Calculated properties

Cu₂Ga₂SO₃ [#8] was studied in r2SCAN, where its average first-shell bond length around the Ga site equals 2.026 Å.